Calculated properties

According to r2SCAN, monoclinic V4P3 (#12) has a shortest V–P distance of 2.34 angstrom.
According to r2SCAN, hexagonal Y3Mg3CuZnGa (#174) has an unsigned quadrupole coupling constant (QCC) of Zn of 3.80 MHz, a Zn NQR frequency ν_NQR (highest line) of 1.14 MHz, a Vzz(Ga) of -7.36 ×10²¹ V/m², an EFG asymmetry parameter η at the Ga site of 0.00, an unsigned quadrupole coupling constant (QCC) of Ga of 30.4 MHz and a Ga NQR frequency ν_NQR (highest line) of 15.2 MHz.
According to r2SCAN, monoclinic Mg2Pd4Zn3 (#12) has a L* value of 86, a redness (a*) of 0.00, a CIELAB yellow-blue coordinate b* of 15 and a chroma C* of 15.
According to r2SCAN+rVV10, CaSn2P2 (P63/mmc) has an electron density-of-states effective mass of 1.1 m_0, an effective DOS Nc (T = 300 K) of 3e+19 per cm³, a splitting between the lowest and second-lowest conduction bands of 0.14 eV, a mh of 0.32 m_0, a density of states effective mass of holes of 0.43 m_0 and a hole effective density of states (Nv) at 300 K of 7e+18 per cm³.
According to r2SCAN, rhombohedral Sr2Au15Sn2 (#166) has an average atomic basin volume of strontium from Bader analysis of 18.5 Å^3, an average atomic basin volume of gold from Bader analysis of 20.7 Å^3 and an average atomic basin volume of tin from Bader analysis of 22.2 Å^3.
According to r2SCAN+rVV10, monoclinic Sr3CeTh2P6 (#12) has a Ce 5d electron count per atom (filled states) of 2.2, a Ce 4f electron count per atom (filled states) of 1.0, a cerium 4f band centre (filled states only, valence band top at zero) of -0.52 eV, a Th 6d electron count per atom (filled states) of 2.5, a Th 5f electron count per atom (filled states) of 0.5 and a thorium 5f band centre (filled states only, valence band top at zero) of -0.80 eV.
According to r2SCAN, SrMgP2O7 (P21/c) has a Vzz(Sr) of 4.33 ×10²¹ V/m², an EFG asymmetry parameter η at the Sr site of 0.75, an unsigned quadrupole coupling constant (QCC) of Sr of 31.9 MHz, a Sr NQR frequency ν_NQR (highest line) of 5.07 MHz, a Vzz(Mg) of 2.13 ×10²¹ V/m² and an EFG asymmetry parameter η at the Mg site of 0.37.
At the r2SCAN+rVV10 level, monoclinic CaLa2Y3Te6 (#12) shows an atomic volume of 31 A^3/atom.